Calculated properties

GLLB-SC predicts that cubic In3BP4 (P-43m) has a hole mass (harmonic mean over directions) of 0.506 m_e.
GGA-PBEsol predicts that Al3PAs2 (P3m1) has a lowest optical phonon at the zone centre (negative if imaginary) of 65.38 cm⁻¹ and a mean electronic relative permittivity of 9.108.